Calculated properties

At the r2SCAN+rVV10 level, CuInSn2SiN4 [#14] shows a heat of formation of -0.26 eV atom⁻¹. At the r2SCAN level, Zn3BN3 [#176] shows a heat of formation of -0.37 eV atom⁻¹. At the r2SCAN level, K2Na3B3 [#2] shows a heat of formation of 0.04 eV atom⁻¹. According to r2SCAN+U, DyNiPtO4 [#123] has a heat of formation of -1.73 eV atom⁻¹. According to r2SCAN, Rb4Ba6Ni5Ir5O30 [#164] has a heat of formation of -1.62 eV atom⁻¹. At the r2SCAN+rVV10 level, NiMo3Te3 [#11] shows a heat of formation of -0.01 eV atom⁻¹. According to r2SCAN, CaSn2O4 [#74] has a heat of formation of -2.07 eV atom⁻¹. At the r2SCAN+rVV10 level, LaAlGeS5 [P21/c] shows a heat of formation of -1.33 eV atom⁻¹. According to r2SCAN, LiTa6O6 [#123] has a heat of formation of -1.98 eV atom⁻¹. According to PBEsol, Co2AlS4 [#227] has a heat of formation of -0.65 eV atom⁻¹. At the r2SCAN level, Ti3Mn5Al [#12] shows a heat of formation of -0.17 eV atom⁻¹. At the r2SCAN level, calciborite (calcium metaborate) [#56] shows a heat of formation of -2.94 eV atom⁻¹. As measured, CaB2O4 (orthorhombic, Pbcn) has a formation enthalpy of -2031 kJ/mol.